Simulation summary

rSCAN gives MoSeTe (space group No. 187) a computed Eg^dir of 0.558 eV.
rVV10 predicts that AsBrCo2 (space group No. 156) (at 4 GPa) (remark: doubtful) has a c-axis length of 6.667 Å.
Stillinger-Weber (force field) gives ordered Cd0.5Zn0.5Se0.5Te0.5 (space group No. 160) (+1.6% biaxial strain in the (0001) plane, other dimensions held) an E(ε) − E(0) of 5.341 meV/atom and a mean in-plane normal stress in the tension-positive convention of 1.880 GPa.
rigid-ion Morse (force field) gives ordered Sn0.5Si0.5O2 (space group No. 166) an arithmetic mean of the Voigt and Reuss shear moduli of 22.56 GPa, an isotropic Young's modulus in the Voigt–Reuss–Hill (VRH) scheme of 62.83 GPa, a stiffness matrix element C11 of 139.2 GPa, a stiffness matrix element C12 of 83.07 GPa, a stiffness matrix element C13 of 70.44 GPa and a stiffness matrix element C33 of 151.9 GPa.
GGA-PBE predicts that Pt2Ni3 (space group I4/mmm) has a magnetic moment per atom of 0.52 μ_B/atom.
PET-OMat-S (machine-learned potential) predicts that ordered Si2.25Ge0.75N4 (space group No. 1) (-1.5% biaxial strain in the (100) plane) has a volume of 10.9 Å3/atom.
DFT-LDA gives CoMnNi2 (space group No. 47) (+1.5% uniaxial strain along [010]) a computed energy gap of 0.00 eV.
rev-vdW-DF2 gives germanium selenide (space group No. 194) a polycrystalline transverse sound velocity of 2.377 km s⁻¹ and a Debye temperature ΘD from the average sound velocity of 277.1 K.
GGA-PBE predicts that Br2KTl (space group No. 164) (remark: without LO-TO splitting) has a highest-frequency Γ mode without LO–TO splitting of 118 cm-1.
GGA-PBE gives BCT-zinc oxide (+0.5% biaxial strain in the (001) plane) a lowest zone-center optical phonon frequency (negative if imaginary) of 58.06 cm-1.
HSE03 predicts that BaCa2F6 (space group No. 164) has a computed energy gap of 8.67 eV.
B3LYP predicts that ordered Ba0.5Ca0.5TiO3 (space group No. 123) (+1% uniaxial strain along [110]) has a computed energy gap of 3.55 eV.
PBE+D3(BJ) predicts that Pt2SnTe6 (space group No. 164) (-2% uniaxial strain along [1-100]) has a volume of 25.9 Å3/atom.
r2SCAN+SOC gives O6SnSr2Ti (space group No. 225) a volume of 12.6 Å3/atom.
DFT-LDA gives ordered AlP0.5As0.5 (space group No. 156) (+2% uniaxial strain along [0001]) (remark: without LO-TO splitting) a highest-frequency Γ mode without LO–TO splitting of 448 cm-1.
r2SCAN+D3(BJ)-ATM gives hexagonal La2O3 (space group P-3m1) (+2% uniaxial strain along [1-100]) (remark: doubtful) an effective mass of electrons of 1.60 m_0.